First-principles data

Within harmonic transition-state theory on rev-vdW-DF2, the elementary step TiF* → Ti* + F* on the (100) surface of TiN with mixed N/Ti termination (remark: this method missed its lab check on barriers) is found to have a 200 °C forward rate constant, log10(k/s⁻¹) of -1.7, a 300 °C forward rate constant, log10(k/s⁻¹) of 0.7, a 400 °C forward rate constant, log10(k/s⁻¹) of 2.4 and a 300 °C reverse rate constant per site at unit coverages, log10(k/s⁻¹) of 10.6.
Within harmonic transition-state theory on rev-vdW-DF2, F–P bond scission of PF* to F* + P* over the Si termination of Mo3Si(110) (remark: this method missed its lab check on barriers) is found to have a 200 °C forward rate constant, log10(k/s⁻¹) of 12.6, a 300 °C forward rate constant, log10(k/s⁻¹) of 12.7, a 400 °C forward rate constant, log10(k/s⁻¹) of 12.7 and a 300 °C reverse rate constant per site at unit coverages, log10(k/s⁻¹) of 0.8.
the reaction Ru(EtCp)* + H* → Ru* + EtCpH* on Ru(0001) (EtCpH: 1-ethylcyclopentadiene) was studied in harmonic transition-state theory on RPBE//rev-vdW-DF2 (remark: the saddle has no imaginary mode on a rigid slab; the saddle is only one stage's, and another may be higher; DFT didn't follow the whole path), where its log10 of the forward rate coefficient in s⁻¹ per surface site at 200 °C, for unit coverages of the reactants equals -13.4, its log10 of the forward rate coefficient in s⁻¹ per surface site at 300 °C, for unit coverages of the reactants equals -9.1, its log10 of the forward rate coefficient in s⁻¹ per surface site at 400 °C, for unit coverages of the reactants equals -6.0 and its 300 °C reverse rate constant per site at unit coverages, log10(k/s⁻¹) equals 4.7.
Within harmonic transition-state theory on RPBE//rev-vdW-DF2, the reaction Mo(PF2)* → Mo* + PF2* on Mo(110) (remark: the saddle has no imaginary mode on a rigid slab) is found to have a 200 °C forward rate constant, log10(k/s⁻¹) of 10.0, a 300 °C forward rate constant, log10(k/s⁻¹) of 10.4, a 400 °C forward rate constant, log10(k/s⁻¹) of 10.6 and a 300 °C reverse rate constant per site at unit coverages, log10(k/s⁻¹) of 9.6.
the elementary step CH2CH* + * → CH2C* + H* on Al3Ti(110) with Al termination was studied in harmonic transition-state theory on RPBE//rev-vdW-DF2, where its 200 °C forward rate constant, log10(k/s⁻¹) equals 9.9, its 300 °C forward rate constant, log10(k/s⁻¹) equals 10.5, its 400 °C forward rate constant, log10(k/s⁻¹) equals 10.9 and its 300 °C reverse rate constant per site at unit coverages, log10(k/s⁻¹) equals 10.6.
Within harmonic transition-state theory on rev-vdW-DF2, the formation of surface-bound cyclopentadienyl and SiI from adsorbed cyclo[CH(SiI)CHCHCHCH] on the Si termination of tetragonal MoSi2(112) (remark: this method missed its lab check on barriers) is found to have a 200 °C forward rate constant, log10(k/s⁻¹) of 4.7, a 300 °C forward rate constant, log10(k/s⁻¹) of 6.1 and a 400 °C forward rate constant, log10(k/s⁻¹) of 7.2.
CH3N(CH3)CH2CHN(CH3)CH3* → CH3N(CH3)CHCHN(CH3)CH3* + H* on Co(0001) was studied in harmonic transition-state theory on RPBE//rev-vdW-DF2, where its 200 °C forward rate constant, log10(k/s⁻¹) equals 7.7, its 300 °C forward rate constant, log10(k/s⁻¹) equals 8.6, its 400 °C forward rate constant, log10(k/s⁻¹) equals 9.3 and its 300 °C reverse rate constant per site at unit coverages, log10(k/s⁻¹) equals 6.7.
Within harmonic transition-state theory on optB88-vdW//rev-vdW-DF2, the dissociation of Mo(NH)Cl3* into MoCl3* and NH* on Mo/N-terminated β-Mo2N(001) (remark: the same calculation in rev-vdW-DF2 missed its lab check on barriers; the program warned about an electronic state; a much lower path may exist) is found to have a 200 °C forward rate constant, log10(k/s⁻¹) of -0.6, a 300 °C forward rate constant, log10(k/s⁻¹) of 1.7 and a 400 °C forward rate constant, log10(k/s⁻¹) of 3.4.